When a neutral silver vacancy in CaAgZnSi2 (space group I-4m2) (periodic cell with 25 atoms) is calculated with r²SCAN-L, the density of states within about 0.4 eV of the Fermi level is 0.236 states/eV per atom.
We ran SCAN on KSnFBr2 (space group P21/m) and found that its mean electron effective mass is 0.57 m_e.
We ran HSE on the (11-20) surface plane of ZnSe (space group R3m) (6.0 Å slab) and found that its computed smallest direct gap is 3.163 eV. Experimentally, bulk ZnSe (F-43m) has a band gap of 2.58 eV (298 K, direct).
When a zirconium-on-tantalum substitution in Ta2Au (space group Fmmm) (dopant: Zr, 8.33%) is calculated with optB88-vdW, the density of states within about 0.4 eV of the Fermi level is 0.702 states/eV per atom.
We ran PET-OMAD-S (machine-learned potential) on LaYCu2Hf4N8 (space group Amm2) and found that its bulk modulus is 196 GPa.
We ran HISS on a neutral zirconium vacancy in ZrPt6Cu (space group P4/mmm) (periodic cell with 32 atoms) and found that its density of states within about 0.4 eV of the Fermi level is 0.634 states/eV per atom.
We ran HSE on the (100) surface of Pd4Sn (space group Fdd2) (7.2 Å film) (remark: doubtful: the cells may differ in a second way, such as a distortion that only some of them made, so their differences needn't come from the stated change) and found that its density of states within about 0.2 eV of the Fermi level is 0.286 states/eV per atom.
When Li substituting for Al in hcp Al (space group P63/mmc) (4.17% Li) is calculated with GGA-PBEsol, the density of states within about 0.4 eV of the Fermi level is 0.427 states/eV per atom.